Computed values

With r²SCAN with HSE06 band edges, we obtain for BaCa(CO3)2 in P321 (remark: only lower bounds) an n-type pinning energy below the conduction band minimum of 1.28 eV.